WC predicts that ScTlF₄ [P4/mmm, tetragonal] (under uniaxial strain of +2% in the [001] direction) has a theoretical band gap of 4.40 eV.

HSE06@PBE gives GaAlBN3 [P3m1] a theoretical band gap of 4.58 eV.

DFT (PBE) predicts that ordered Si₀.₅Ge₀.₅ [Pmma, orthorhombic] (biaxially strained by -3% in the (010) plane, cell otherwise fixed) has a theoretical band gap of 0.17 eV. As measured, Si0.5Ge0.5 (alloy, amorphous) has an optical gap of 1.45 eV (film, hydrogenated a-Si,Ge:H, about 50 at.% Ge, glow discharge, Tauc plot).

DFT (PBEsol) gives La2Cl3Br3 [Pm] a theoretical band gap of 3.47 eV.